Simulation summary

Compound, Symmetry, Theory, Result
Li3NbSe4, P-43m, r²SCAN, mean atomic volume 31 Å³ per atom
Cs2HgF4, I4/mmm, r²SCAN, calculated density 5.75 g/cm^3; energy relative to competing phases -20 meV atom⁻¹; energy of cohesion 3.17 eV atom⁻¹
ThNI, P4/nmm, r²SCAN, mean atomic volume 27 Å³ per atom
CdRe2O8, P-3m1, r2SCANh, net magnetization 0.0 μ_B/atom